hybrid DFT (HSE06) run on V2Te2O9 in Fdd2 finished: static εr = 16.4
r2SCAN+U, with PBEsol+U's ε∞ run on bismuth nickel manganese oxide (Bi2NiMnO6) in C2/c finished: static εr = 48.0
r2SCANh run on gallium(III) phosphide (GaP) finished: static εr = 10.9; vs experiment: static permittivity 11.1 (cubic)
r2SCAN+rVV10 run on tetragonal thallium indium telluride in I4/mcm finished: static εr = 30.1
r2SCANh run on KSbO3 in R-3 finished: static εr = 6.9
r2SCAN+U, with HSE06's ε∞ run on tetragonal Ba2YCu3O6 finished: static εr = 15.3; vs experiment: static permittivity 20 (approximate value)
r2SCAN+U, with HSE06's ε∞ run on Li4Ni3Sn(PO4)4 in Pm finished: static εr = 9.7
r2SCANh run on chalcopyrite AIS finished: static εr = 9.0
r2SCAN+rVV10 run on SmInS3 in Pmc21 finished: static εr = 15.6
r2SCAN, with HSE06's ε∞ run on RbO3 in P21/c finished: static εr = 5.3
r2SCANh run on CGGG garnet finished: static εr = 9.7
r2SCAN+rVV10 run on CuInGeSe4 in I-4 finished: static εr = 11.1